Task: estimate the HSE06 (partly with r2SCAN force constants) + T-matrix and Boltzmann transport result for an As dopant on a Zn site in ZnInGaO$_{4}$ (space group R3m) (ordered model, charge +3, no free-carrier scattering, 1e20 defects/cm³, averaged over directions) (remark: the same calculation in r2SCAN missed its lab check on dopants that give free carriers; the defect's scattering is probably a little low; the real, disordered material conducts heat much less well).
Answer: phononic thermal conductivity k$_{ph}$ at 200 K 26.2 W/mK, phononic thermal conductivity k$_{ph}$ at 400 K 13.1 W/mK and phononic thermal conductivity k$_{ph}$ at 600 K 8.90 W/mK